Calculated properties

1T-HfS2 [P-3m1], Ir on Hf's site by HSE => distance from the Ir atom to its nearest neighbour, S (charge 0) 2.40 Å, displacement of the Ir atom from the lattice site (charge 0) 0.00 Å, distance from the Ir atom to its nearest neighbour, S (charge -1) 2.43 Å, displacement of the Ir atom from the lattice site (charge -1) 0.02 Å